Calculated properties

wurtzite AlN, B-vacancy pair (B$_{Al}$–V$_{Al}$), charge 0, spin 3/2, about C1 symmetry, nucleus: Al with 4 N at 1.87 to 1.93 Å, 1.93 Å from the atom with the most spin by DD-PBE0 on HSE06 geometries -> e²qQ/h of ²⁷Al 4.56 MHz, integrated spin magnetization in the atom's Voronoi volume -0.002 electrons
alpha-Al$_2$O$_3$ (space group R-3c), vacancy-H pair (V$_{O}$–H$_{i}$), charge 0, spin 1/2, about C1 symmetry, nucleus: Al with 1 H at 1.65 Å and 5 O at 1.85 to 2.00 Å, 3.43 Å from the atom with the most spin by HSE06 (remark: this charge is never the stable one) -> e²qQ/h of ²⁷Al -6.05 MHz, asymmetry parameter η 0.50, integrated spin magnetization in the atom's Voronoi volume 0.044 electrons, s-orbital spin population in the atom's PAW sphere 0.026 electrons, p contribution to the site's PAW-sphere spin magnetisation 0.025 electrons, d-projected spin magnetization within the atom's PAW sphere 0.008 electrons
diamond cubic Si, Al-C pair (Al$_{Si}$–C$_{i}$), charge 0, spin 1/2, about C2v symmetry, nucleus: Al with 1 C at 1.88 Å and 2 Si at 2.35 Å, part of the defect, 1.88 Å from the atom with the most spin by DD-PBE0 on HSE06 geometries -> e²qQ/h of ²⁷Al 35.4 MHz, integrated spin magnetization in the atom's Voronoi volume 0.009 electrons